EAM (force field) gives intermetallic FeNi$_5$ in C2/m, No. 12 (remark: without LO-TO splitting) a highest-frequency Γ mode without LO–TO splitting of 314 cm^-1. PBEsol+DMFT predicts that Ba$_2$RuCdO$_6$ (barium ruthenium cadmium oxide) in Fm$\bar{3}$m, No. 225 (in the Ba$_2$RuZnO$_6$ lattice) has a theoretical band-gap energy of 0.00 eV.